Simulation summary

[r2SCAN] cadmium aluminum oxide CdAl2O4 (P21/m, #11), biaxially strained by +1% in the (001) plane: longest Cd bond length in the first coordination shell = 2.632 angstrom, strain component in the direction normal to (001) = -0.344 %
[MACE-MPA-0 (machine-learned potential)] Ti-V-Fe-Co compound TiVFeCo (F-43m, #216): aggregate compressional wave velocity VP = 5.573 km/s, polycrystalline shear wave velocity = 2.514 km/s, Debye temperature derived from elastic moduli = 363.9 K
[PBE0] Cs2NaSbF6 (Fm-3m): strong-absorption onset (α = 10 μm⁻¹) = 6.330 eV, R(589 nm) = 5.191 %, real part of the complex refractive index at 589 nm = 1.590, k at 589 nm = 0.000, real part of the complex refractive index at 193 nm = 2.605, k at 193 nm = 0.386
[PBEsol] Cu2 Mn1 O6 Te1 (R3, #146), biaxially strained by -0.75% in the (0001) plane: cell volume per atom = 10.3 Å3/atom
[PBEsol] Rb3Cl2Br (P-3m1), on the lattice of K3Cl2Br: total (electronic + ionic) dielectric constant = 4.4
[HSE06] Al3 Ge1 Mn1 Si1 Y3 (P-6, #174), antiferromagnetic order between adjacent (10-10) planes: DOS within ~0.4 eV of EF = 0.348 states/eV per atom, maximum local spin moment = 3.641 μ_B
[MACE-MPA-0 (machine-learned potential)] Ru-Fe-Al compound Ru2FeAl (Fm-3m, #225), biaxially strained by -0.8% in the (110) plane (remark: not the ground state): elastic strain energy = 2.368 meV per atom, avg. in-plane stress (+ = tension) = -3.582 GPa
[PBEsol] scandium hafnium tantalum oxide ScHfTaO6 (P-31c, #163): Debye temperature derived from elastic moduli = 493.9 K
[PBEsol] mercury cadmium sulfide Hg3Cd2S5 (R-3m, #166) (remark: doubtful): DOS within ~0.2 eV of EF = 0.360 states/eV per atom
[SevenNet-0+D3(BJ) (machine-learned potential)] InAl4N2P3 (R3m), +2% biaxial strain in the (0001) plane: cell volume per atom = 17.4 Å3/atom
[HSE06+D3(BJ)] C8H8BrNSe2 (P21, #4) (remark: doubtful): harmonic average of the effective mass of holes over crystal directions = 3.769 m_e
[HSE06+D3(BJ)] C6H3Cl2NO2 (P21/m, #11), under 4 GPa pressure: calculated Eg (direct) = 3.173 eV